| Formula | Case | Functional | Remark | NQCC C_Q for ¹⁷O [MHz] | η$_Q$ |
|---|---|---|---|---|---|
| amorphous In-Ga-Zn oxide (In:Ga:Zn = 4:1:1) | O atom (bonded to 4 In; 3.96 Å from the defect) at interstitial H (charge -1; as a hydroxyl; nearest metals In at 2.6 Å, In at 2.7 Å, In at 2.7 Å, In at 2.7 Å and In at 2.7 Å) | DFT-r2SCAN | such values missed their lab check; a learned potential made the glass; the structure isn't a minimum in HSE06; it may ionize in a larger cell; metals trap two of the electrons, and in HSE06 such forms are almost never as stable as charge +1; the sign means little, as η is near 1 | 2.87 | 0.92 |